We ran HSE on CsMo2O3(PO4)2 [P2_1/c] and found that its theoretical smallest direct band-gap energy E_g,dir is 2.49 eV. We ran HSE on NaCrTiS4 [Cm] and found that its theoretical smallest direct band-gap energy E_g,dir is 1.15 eV. We ran HSE on C6H8O4 [P1] and found that its theoretical smallest direct band-gap energy E_g,dir is 4.92 eV and its theoretical band gap with SOC is 4.72 eV. We ran r²SCAN on GdIrH6 [R-3m] and found that its theoretical smallest direct band-gap energy E_g,dir is 2.28 eV and its theoretical band gap with SOC is 1.81 eV.